Simulation summary

amorphous Ga-Zn mixed oxide with a molar Ga-to-Zn ratio of 1:2, O atom (neighbours Ga at 1.87 Å (which has 4 O), Ga at 1.89 Å (4 O), Zn at 2.08 Å (4 O), Zn at 2.10 Å (4 O)), sample 7, generated by quenching, no defect introduced / HSE06 ΔSCF on r2SCAN geometries (remark: not checked against measurements; a learned potential made the glass) / O 1s chemical shift in binding energy, referenced to the average of all O sites in the defect-free film 0.94 eV
Hf0.5Zr0.5O2/SiO2 on a (001)-oriented silicon substrate, O atom (bonded to 2 Si at 1.63 Å with an angle of 169°; 4.6 Å from the defect's centre; 0.2 Å into the Si from the Si/SiO2 interface at the channel's lower face) at an O vacancy (charge 0; 2.3 Å into the amorphous SiO2 from the SiO2/Hf0.5Zr0.5O2 interface nearest the channel's lower face) in a stack / PBEsol ΔSCF on HSE06 geometries (remark: atoms' shifts narrowly missed their lab check; one small model of the interface; includes a wider rearrangement of the stack; includes this model's interface dipole) / O 1s binding energy shift with respect to the average peak position within the amorphous SiO2 on top of the channel without the defect -1.09 eV / O 1s shift, initial-state part, relative to the mean line inside the defect-free amorphous SiO2 on the upper face of the channel -0.08 eV / final-state contribution to the O 1s core-level shift, referenced to the mean line in the defect-free amorphous SiO2 on the channel's upper face -1.01 eV